Simulation summary

Task: estimate the r²SCAN result for Zr4CuInC2 (space group No. 187).
Answer: electrons per atom (filled shells, Zr 4d) 2.9, band centre from the Fermi level (filled shells, Zr 4d) -2.55 eV, electrons per atom (filled shells, Cu 3d) 9.7, band centre from the Fermi level (filled shells, Cu 3d) -3.39 eV, electrons per atom (filled shells, In 5s) 1.2 and band centre from the Fermi level (filled shells, In 5s) -5.25 eV

Task: estimate the r²SCAN result for TeO3 (space group No. 182).
Answer: electrons per atom (filled shells, Te 5s) 0.7, band centre from the valence band top (filled shells, Te 5s) -10.22 eV, electrons per atom (filled shells, Te 5p) 1.3, band centre from the valence band top (filled shells, Te 5p) -5.99 eV, electrons per atom (filled shells, O 2p) 5.0 and band centre from the valence band top (filled shells, O 2p) -2.38 eV

Task: estimate the r²SCAN+rVV10 result for C13H11ClN2OPt (space group P-1).
Answer: electrons per atom (filled shells, C 2p) 2.7, band centre from the valence band top (filled shells, C 2p) -5.52 eV, electrons per atom (filled shells, O 2p) 4.7, band centre from the valence band top (filled shells, O 2p) -4.42 eV, electrons per atom (filled shells, Cl 3p) 5.5 and band centre from the valence band top (filled shells, Cl 3p) -2.68 eV

Task: estimate the r²SCAN+rVV10 result for C18H10CrO5 (space group No. 2).
Answer: electrons per atom (filled shells, Cr 3d) 5.2, band centre from the valence band top (filled shells, Cr 3d) -1.34 eV, electrons per atom (filled shells, H 1s) 0.7, band centre from the valence band top (filled shells, H 1s) -6.37 eV, electrons per atom (filled shells, C 2p) 2.6 and band centre from the valence band top (filled shells, C 2p) -5.47 eV

Q: What does r²SCAN+rVV10 give for ZrP2S6 (space group No. 146)?
A: The electrons per atom (filled shells, Zr 4d) is 2.6, the electrons per atom (filled shells, P 3p) is 2.9, the electrons per atom (filled shells, S 3p) is 4.5 and the band centre from the valence band top (filled shells, S 3p) is -2.22 eV.

Q: What does r²SCAN give for ScTiRhIr (space group No. 216)?
A: The electrons per atom (filled shells, Ir 5d) is 8.0 and the band centre from the Fermi level (filled shells, Ir 5d) is -3.67 eV.

Q: What does r²SCAN give for Sr2MgNpS5 (space group No. 36)?
A: The electrons per atom (filled shells, Np 6d) is 2.4, the electrons per atom (filled shells, Np 5f) is 3.9, the band centre from the valence band top (filled shells, Np 5f) is -0.62 eV, the electrons per atom (filled shells, S 3p) is 5.0 and the band centre from the valence band top (filled shells, S 3p) is -1.76 eV.

Q: What does r²SCAN give for Hf2Ru5InB2 (space group No. 127)?
A: The electrons per atom (filled shells, In 5p) is 2.2, the band centre from the Fermi level (filled shells, In 5p) is -3.19 eV, the electrons per atom (filled shells, B 2p) is 2.4 and the band centre from the Fermi level (filled shells, B 2p) is -4.02 eV.

Q: What does r²SCAN give for La6RuAu5 (space group No. 71)?
A: The electrons per atom (filled shells, La 5d) is 2.2, the band centre from the Fermi level (filled shells, La 5d) is -2.34 eV, the electrons per atom (filled shells, La 4f) is 0.2, the band centre from the Fermi level (filled shells, La 4f) is -1.97 eV, the electrons per atom (filled shells, Ru 4d) is 7.4 and the band centre from the Fermi level (filled shells, Ru 4d) is -1.74 eV.

Q: What does r²SCAN+rVV10 give for K2Zn2MnTe4 (space group No. 12)?
A: The electrons per atom (filled shells, Te 5s) is 1.9, the band centre from the valence band top (filled shells, Te 5s) is -11.40 eV, the electrons per atom (filled shells, Te 5p) is 5.1 and the band centre from the valence band top (filled shells, Te 5p) is -2.76 eV.

Task: estimate the r²SCAN result for SrIrB (space group No. 64).
Answer: electrons per atom (filled shells, Ir 5d) 8.1, band centre from the Fermi level (filled shells, Ir 5d) -2.97 eV, electrons per atom (filled shells, B 2p) 2.6 and band centre from the Fermi level (filled shells, B 2p) -3.36 eV

Task: estimate the r²SCAN result for K2Zn5P4 (space group No. 63).
Answer: electrons per atom (filled shells, K 3p) 6.0, band centre from the valence band top (filled shells, K 3p) -14.54 eV, electrons per atom (filled shells, Zn 3d) 10, band centre from the valence band top (filled shells, Zn 3d) -7.20 eV, electrons per atom (filled shells, P 3p) 4.7 and band centre from the valence band top (filled shells, P 3p) -2.66 eV